Simulation summary

At the DFT-HSE06 level, the Si-vacancy pair (Si_Zr–V_O) in m-O₂Zr shows a (2+/0) charge transition level above the VBM of 4.03 eV, a (2+/0) charge transition level below the CBM of 1.17 eV, an acceptor ionization energy (0/1-) of 4.53 eV, a (0/1-) charge transition level below the CBM of 0.68 eV, a (1-/2-) charge transition level above the VBM of 5.01 eV and a (1-/2-) charge transition level below the CBM of 0.20 eV.
At the r2SCAN with HSE06 band edges level, a vacancy on the Mg sublattice (V_Mg) in monoclinic Mg₄O₅Zn [C2/m] (atomic position 4i: 0.2, 0, 0.8) shows a (1-/2-) charge transition level above the VBM of 1.65 eV and a (1-/2-) charge transition level below the CBM of 3.75 eV.
At the r2SCAN+rVV10 with HSE06 band edges level, interstitial Th in ThNBr [P4/nmm] shows an acceptor ionization energy (0/1-) of 2.99 eV, a (0/1-) charge transition level below the CBM of 0.64 eV, a (1-/2-) charge transition level above the VBM of 3.40 eV and a (1-/2-) charge transition level below the CBM of 0.22 eV.
At the DFT-HSE06 level, Mg replacing Al (Mg_Al) in hexagonal AlBeLa₃S₇ [P6₃] shows an acceptor ionization energy (0/1-) of 0.04 eV and a (0/1-) charge transition level below the CBM of 2.97 eV.
At the r2SCAN with HSE06 band edges level, Ge on Cd's site in BeCdGe2P4 [I-4] (remark: further charges may be stable) shows a (2+/1+) charge transition level above the VBM of 1.20 eV, a (2+/1+) charge transition level below the CBM of 0.52 eV, a (1+/0) charge transition level above the VBM of 1.41 eV and a donor ionization energy (1+/0) of 0.30 eV.
At the DFT-HSE06 level, the C-Ti pair (C_Si–Ti_Si) in β-N₄Si₃ [P6₃/m] shows a (2-/3-) charge transition level above the VBM of 4.92 eV and a (2-/3-) charge transition level below the CBM of 0.86 eV.
At the DFT-HSE06 level, a native Ga interstitial (Gaᵢ) in spinel Ga₂O₄Zn [Fd-3m] shows a (3+/2+) charge transition level above the VBM of 3.56 eV, a (3+/2+) charge transition level below the CBM of 0.84 eV, a (2+/1+) charge transition level above the VBM of 3.83 eV and a (2+/1+) charge transition level below the CBM of 0.57 eV.
At the DFT-HSE06 level, a vacancy on the H sublattice (V_H) in monoclinic C₁₄H₁₄Cl₂N₄Zn [P2₁] (2a (0.35, 0.9, 0.86)) (remark: further charges may be stable) shows a (1+/0) charge transition level above the VBM of 2.79 eV, a donor ionization energy (1+/0) of 2.49 eV, an acceptor ionization energy (0/1-) of 3.16 eV and a (0/1-) charge transition level below the CBM of 2.12 eV.